Calculated properties

crystal, space group, case, method, remark, result
monoclinic hafnium oxide, -, substitutional zirconium impurity at the hafnium site adjacent to a substitutional lanthanum impurity at the hafnium site, HSE06, -, defect magnetic moment μ in the q = +2 state 3 Bohr magnetons; defect magnetic moment μ in the q = +1 state 2 Bohr magnetons; defect magnetic moment μ in the q = 0 state 1 Bohr magnetons; defect magnetic moment μ in the q = -1 state 0 Bohr magnetons
wurtzite GaN, P63mc, Fe on Ga's site next to interstitial Ga, HSE06, Fe_Ga–Ga_i(+2) has rearranged away from the named sites, defect magnetic moment μ in the q = +2 state 4 Bohr magnetons
cubic Sc2O3, Ia-3, Zr on Sc's site next to interstitial H, HSE06, -, defect magnetic moment μ in the q = +2 state 0 Bohr magnetons; defect magnetic moment μ in the q = 0 state 0 Bohr magnetons; defect magnetic moment μ in the q = -2 state 0 Bohr magnetons
β-silicon nitride, P63/m, oxygen interstitial defect adjacent to a substitutional aluminum impurity at the silicon site, HSE06, -, defect magnetic moment μ in the q = +1 state 2 Bohr magnetons; defect magnetic moment μ in the q = 0 state 1 Bohr magnetons; defect magnetic moment μ in the q = -1 state 0 Bohr magnetons
gallium arsenide (GaAs), -, arsenic vacancy adjacent to a substitutional oxygen impurity at the arsenic site, HSE06, O_As–v_As(-2) can rearrange into a lower defect; the host may rearrange around O_As–v_As(-2); O_As–v_As can rearrange into a lower defect, defect magnetic moment μ in the q = -2 state 0 Bohr magnetons
4H-silicon carbide, -, substitutional phosphorus impurity at the carbon site adjacent to a substitutional fluorine impurity at the carbon site, HSE06, F_C–P_C(+4) may not be converged, defect magnetic moment μ in the q = +4 state 0 Bohr magnetons
HfSiO4, I41/amd, F on O's site next to interstitial H, HSE06, -, defect magnetic moment μ in the q = +2 state 0 Bohr magnetons; defect magnetic moment μ in the q = 0 state 0 Bohr magnetons
β-Ga2O3, C2/m, Mg on Ga's site next to interstitial Ga, HSE06, -, defect magnetic moment μ in the q = +2 state 0 Bohr magnetons; defect magnetic moment μ in the q = 0 state 0 Bohr magnetons
monoclinic IGZO (InGaZnO4), P2/m, "indium vacancy adjacent to a substitutional aluminum impurity at the gallium site, ordered alloy", HSE06, Al_Ga–v_In(-2) can rearrange into a lower defect; Al_Ga–v_In can rearrange into a lower defect, defect magnetic moment μ in the q = -2 state 1 Bohr magnetons
α-alumina, -, substitutional yttrium impurity at the aluminum site adjacent to a substitutional silicon impurity at the aluminum site, HSE06, -, defect magnetic moment μ in the q = +1 state 0 Bohr magnetons; defect magnetic moment μ in the q = -1 state 0 Bohr magnetons
HfZrO4, Pc, "Si on Hf's site next to a vacancy of Hf, an ordered alloy", HSE06, Si_Hf–v_Hf(-4) may not be converged, defect magnetic moment μ in the q = -4 state 0 Bohr magnetons
α-SnO, P4/nmm, F on O's site next to Na on Sn's site, HSE06, -, defect magnetic moment μ in the q = 0 state 0 Bohr magnetons
orthorhombic disilicon dinitride oxide (Si2N2O), Cmc21, silicon–nitrogen divacancy, HSE06, v_N–v_Si(-3) can rearrange into a lower defect; v_N–v_Si(-3) may not be converged; v_N–v_Si can rearrange into a lower defect, defect magnetic moment μ in the q = -3 state 0 Bohr magnetons
bixbyite indium oxide, Ia-3, substitutional zinc impurity at the indium site adjacent to a substitutional germanium impurity at the indium site, HSE06, -, defect magnetic moment μ in the q = +1 state 1 Bohr magnetons; defect magnetic moment μ in the q = 0 state 0 Bohr magnetons
zinc selenide (ZnSe), -, substitutional nitrogen impurity at the selenium site adjacent to a substitutional chlorine impurity at the selenium site, HSE06, -, defect magnetic moment μ in the q = 0 state 0 Bohr magnetons
magnesium oxide (MgO), -, oxygen vacancy adjacent to a substitutional fluorine impurity at the oxygen site, HSE06, -, defect magnetic moment μ in the q = +3 state 0 Bohr magnetons; defect magnetic moment μ in the q = +2 state 1 Bohr magnetons; defect magnetic moment μ in the q = +1 state 0 Bohr magnetons